First-principles data

According to r2SCAN+U+rVV10, triclinic MnC₆O₆N₂H₆S₂F₆ (P1̄, No. 2) has an energy separation between the spin-up and spin-down valence band maxima of 1.26 eV and a CBM offset between the two spin channels of 0.50 eV.
At the r2SCAN level, perovskite LaZrO₂N shows a Zr quadrupolar coupling constant CQ (absolute value) of 37.1 MHz, a maximum zirconium nuclear quadrupole resonance (NQR) frequency of 11.1 MHz, a zz component of the O electric-field-gradient tensor in its principal axis system of 1.39 ×10²¹ V/m², an asymmetry parameter of the electric field gradient at O of 0.30, an O quadrupolar coupling constant CQ (absolute value) of 0.858 MHz and a maximum oxygen nuclear quadrupole resonance (NQR) frequency of 0.253 MHz.